Calculated properties

According to rev-vdW-DF2, a single Bi adatom on a free monolayer of MoS2, with one top S in 16 missing (unreacted with the surface) (remark: the same calculation in r2SCAN+rVV10 missed its lab check) has an adatom adsorption energy vs. free atom, sign chosen so that positive means bound of 3.14 eV.

According to optB86b-vdW on r2SCAN geometries, Si migration by the vacancy mechanism in Au (Fm-3m) (on Au's site, paired with a vacancy of Au) (remark: not checked against measurements; the host rearranges differently round the pair and the lone vacancy) has a vacancy–solute binding energy, positive for attraction of 0.05 eV.

According to harmonic transition-state theory on optB88-vdW//rev-vdW-DF2, scission of surface-bound MoO(CH2CHCH2) into surface-bound MoO and CH2CHCH2 on Mo(111) (remark: the same calculation in rev-vdW-DF2 missed its lab check on barriers; DFT didn't follow the whole path) has a log10(k1/s⁻¹), forward step, T = 200 °C of 8.2, a log10(k1/s⁻¹), forward step, T = 300 °C of 9.2, a log10(k1/s⁻¹), forward step, T = 400 °C of 9.9 and a lg(k_rev/s⁻¹) at 300 °C, site-normalised, unit coverages of 9.4.

At the HSE06 level, a defect pair of barium at the hafnium position and nitrogen at the oxygen position in m-HfO2 (lowest formation energy configuration for each q) (remark: not checked against measurements) shows an ε(−/2+) − Ev of 1.99 eV, a pressure coefficient of the (+2/-1) transition level relative to the valence band maximum of 9 meV/GPa and a ∂(E_CBM − ε(+2/-1))/∂P of -8 meV/GPa.